Computed values

With r²SCAN, we obtain for monoclinic Ba2O4Ti a density of 5.16 g/cm3, an E_compound − E_competing phases of -21 meV atom⁻¹ and an E_coh of 6.16 eV/atom. As measured, it has a density of 5.3 g/cm³ (pycnometric).
Calculations on RhScSe (space group F-43m, no. 216) with r²SCAN yield a density of 6.81 g/cm3, an E_compound − E_competing phases of 213 meV atom⁻¹, an E_coh of 5.17 eV/atom and a N(EF) of 0.01 per eV per atom.
With r²SCAN, we obtain for Ba2HfO4 (space group I4/mmm, no. 139) a density of 7.34 g/cm3, an E_compound − E_competing phases of -10 meV atom⁻¹ and an E_coh of 6.54 eV/atom.
With r²SCAN+rVV10, we obtain for CdCl3K (space group R-3, no. 148) a density of 3.03 g/cm3 and an E_coh of 2.99 eV/atom. Experimentally, CdCl3K (E24, Pnma) has a density of 3.33 g/cm³.
With optB86b-vdW, we obtain for Cu2Li2Te4Y (space group P-3m1, no. 164) a density of 5.68 g/cm3, an E_compound − E_competing phases of 29 meV atom⁻¹ and a N(EF) of 0.38 per eV per atom.
Calculations on F6K2Os (space group P-3m1, no. 164) with r²SCAN+rVV10 yield a density of 4.95 g/cm3, an E_compound − E_competing phases of -29 meV atom⁻¹ and an E_coh of 4.30 eV/atom.
Calculations on RhPdBe2 (space group Fm-3m) with PBEsol yield a density of 8.89 g/cm3 and a N(EF) of 0.24 per eV per atom.
With r²SCAN, we obtain for B2O6ScV (space group R-3, no. 148) a density of 3.74 g/cm3, an E_compound − E_competing phases of 11 meV atom⁻¹ and an E_coh of 6.76 eV/atom.
With r²SCAN, we obtain for Cs2RbGaOS2 (space group P21/c) a density of 3.84 g/cm3, an E_compound − E_competing phases of 5 meV atom⁻¹ and an E_coh of 3.46 eV/atom.
With r²SCAN, we obtain for TlAgGeTe3 (space group P4/mcc) a density of 6.33 g/cm3, an E_compound − E_competing phases of 12 meV atom⁻¹ and an E_coh of 2.77 eV/atom.
Calculations on BiO5Sc4 (space group I-4m2, no. 119) with r²SCAN yield a density of 5.25 g/cm3, an E_compound − E_competing phases of 162 meV atom⁻¹, an E_coh of 6.43 eV/atom and a N(EF) of 0.09 per eV per atom.
With r²SCAN, we obtain for AsGeLiMgMn2 (space group Pmm2, no. 25) a density of 4.23 g/cm3, an E_compound − E_competing phases of 96 meV atom⁻¹ and an E_coh of 3.19 eV/atom.
With r²SCAN, we obtain for α-AlNaO2 a density of 3.63 g/cm3, an E_compound − E_competing phases of 28 meV atom⁻¹ and an E_coh of 5.37 eV/atom. In experiments on it, the density is 3.61 g/cm³ (α-NaFeO2 type, high-pressure form, synthesised at 110 kbar and 900 C).
Calculations on Ba3LaSb3 (space group R3c, no. 161) with r²SCAN+rVV10 yield a density of 5.63 g/cm3, an E_compound − E_competing phases of -35 meV atom⁻¹ and an E_coh of 4.14 eV/atom.
Calculations on Ge4MoZr (space group P4/mmm, no. 123) with PBEsol yield a density of 8.16 g/cm3 and a N(EF) of 0.34 per eV per atom.
With r²SCAN, we obtain for CSbV2 (space group P63/mmc, no. 194) a density of 7.18 g/cm3, an E_compound − E_competing phases of 124 meV atom⁻¹, an E_coh of 5.23 eV/atom and a N(EF) of 0.43 per eV per atom.
With r²SCAN, we obtain for Sc5Se4Si (space group I4/m, no. 87) a density of 4.61 g/cm3, an E_compound − E_competing phases of 4 meV atom⁻¹, an E_coh of 5.16 eV/atom and a N(EF) of 0.48 per eV per atom.
With r²SCAN+rVV10, we obtain for Ba6LiS6ScTe4 (space group P-3, no. 147) a density of 4.84 g/cm3, an E_compound − E_competing phases of 26 meV atom⁻¹ and an E_coh of 4.64 eV/atom.
Calculations on Na2InIrS4 (space group P2/m) with r²SCAN yield a density of 5.16 g/cm3 and an E_coh of 3.90 eV/atom.
Calculations on Ca2TeSe (space group R-3m) with r²SCAN+rVV10 yield a density of 4.14 g/cm3, an E_compound − E_competing phases of 21 meV atom⁻¹ and an E_coh of 4.52 eV/atom.
With r²SCAN, we obtain for B4IrMg (space group Pbam, no. 55) a density of 7.58 g/cm3, an E_compound − E_competing phases of 58 meV atom⁻¹, an E_coh of 5.85 eV/atom and a N(EF) of 0.11 per eV per atom.
With r²SCAN, we obtain for Ru3RhSi4 (space group Im-3m) a density of 8.60 g/cm3, an E_compound − E_competing phases of 115 meV atom⁻¹, an E_coh of 5.97 eV/atom and a N(EF) of 0.42 per eV per atom.
Calculations on ScTe2Tl (space group R-3m, no. 166) with r²SCAN+rVV10 yield a density of 6.70 g/cm3, an E_compound − E_competing phases of -50 meV atom⁻¹ and an E_coh of 3.95 eV/atom.
Calculations on AlCa2O18Sn5Sr3Y (space group P21/m, no. 11) with HSEsol yield a density of 6.19 g/cm3 and an E_compound − E_competing phases of 90 meV atom⁻¹.